First-principles data

InAlN2 (Pna21), (100) surface, 8.6 Å film; HSE06; surface energy: 1.77 J/m²
Sc3RhGaAl2Sn2 (Amm2, #38), (010) surface, 12.0 Å thick; HSE06 (remark: doubtful: it includes the strain energy of another functional's geometry); surface energy: 1.09 J/m²
Pd2NiAu (R-3m, #166), (11-20) surface, 8.3 Å thick; r2SCAN; surface energy: 1.63 J/m²
Cu3Au-type PtCu3, (111) surface, 6.4 Å thick; AM05; surface energy: 1.99 J/m²
ScIrGa (Pnma), (001) surface, 11.2 Å film; PET-OMat-S (machine-learned potential); surface energy: 1.65 J/m²
MoNiAs (P-62m, #189), (10-10) surface, 5.2 Å thick; r2SCAN+rVV10 (remark: doubtful: it includes the strain energy of another functional's geometry); surface energy: 2.15 J/m²
RaPbTeO6 (P312, #149), (11-20) surface, 5.5 Å thick; r2SCAN+rVV10; surface energy: 0.96 J/m²
VPt4Pd2 (C2/m, #12), (110) surface, 3.5 Å thick; PBEsol; surface energy: 2.27 J/m²
ordered W0.5Mo0.5 (P4/nmm, #129), (100) surface, 4.4 Å thick; MACE-MPA-0 (machine-learned potential); surface energy: 2.81 J/m²
TaW (Fd-3m, #227), (110) surface, 6.8 Å thick; PBEsol; surface energy: 3.17 J/m²
L-Mg2NF, (001) surface, 7.5 Å thick; r2SCAN; surface energy: 0.99 J/m²
Sc6Sn2O (P-3m1, #164), (0001) surface, 10.2 Å thick; r2SCAN+D3(BJ)-ATM; surface energy: 1.47 J/m²
ordered Ta0.5Nb0.5C (I4_1/amd, #141), (101) surface, 4.0 Å thick; PET-OMAD-S (machine-learned potential); surface energy: 2.55 J/m²
BiNbO4 (C2/c, #15), (010) surface, 16.8 Å thick; MACE-MPA-0 (machine-learned potential); surface energy: 0.63 J/m²
LaZn5Ga2 (Immm, #71), (100) surface, 10.1 Å thick; MACE-MPA-0 (machine-learned potential); surface energy: 0.94 J/m²
Au4Ag5 (I4/mmm, #139), (110) surface, 18.3 Å thick; r2SCAN; surface energy: 0.94 J/m²
TiTaC2 (P-3m1, #164), (10-10) surface, 3.6 Å thick; r2SCAN; surface energy: 3.04 J/m²
YbPb (P4/mmm, #123), (101) surface, 8.3 Å thick; MS-PBEl (remark: doubtful: it includes the strain energy of another functional's geometry); surface energy: 0.59 J/m²
CaRhSb2 (R3m, #160), (11-20) surface, 6.4 Å thick; PBEsol; surface energy: 0.83 J/m²
CoPdNi (C2/m, #12), (100) surface, 10.6 Å thick; PBEsol; surface energy: 2.07 J/m²
VFe4AlSi2 (R-3m, #166), (11-20) surface, 3.9 Å thick; WC (remark: doubtful: it includes the strain energy of another functional's geometry); surface energy: 2.68 J/m²
LaInAl (P-6m2, #187), (11-20) surface, 11.9 Å thick; HSE06 (remark: doubtful: it includes the strain energy of another functional's geometry); surface energy: 1.04 J/m²
Ti5Sb (Cmmm, #65), (010) surface, 13.0 Å thick; PBEsol; surface energy: 2.26 J/m²
CoPdSi (P4/nmm, #129), (100) surface, 10.5 Å thick; r2SCAN; surface energy: 1.92 J/m²